TiTaCu₂ intermetallic [Fm3̄m] by r²SCAN -> formation energy 0.1 eV per atom
C, two-dimensional structure, +1.5% biaxial strain in its plane by LCBOP (force field) -> energy relative to the unstrained cell 14.02 meV/atom, mean in-plane stress, positive in tension 5.464 N/m
Al₂NP [P4̄m2], +2.4% biaxial strain in the (110) plane, other dimensions held by PET-OMAD-S (machine-learned potential) -> energy relative to the unstrained cell 13.86 meV/atom, mean in-plane stress, positive in tension 5.926 GPa
hafnium ruthenium vanadium nitride (HfRuVN₃) [I4mm] by LDA -> density of states within about 0.2 eV of the Fermi level 0.757 states/eV per atom, spin polarisation near the Fermi level 31.39 %, largest spin moment on one atom 0.503 μB